First-principles data

strontium vanadium oxide (Sr4V2O9) (space group No. 165), p-type conduction
functional: r²SCAN+SOC
remark: The holes are so heavy that they may hop rather than move in bands, which the calculation assumes
maximum S²σ/τ at 300 K: 5.1 ×10¹⁰ W/(m K² s)
maximum S²σ/τ at 600 K: 4.3 ×10¹⁰ W/(m K² s)
maximum S²σ/τ at 900 K: 4.3 ×10¹⁰ W/(m K² s)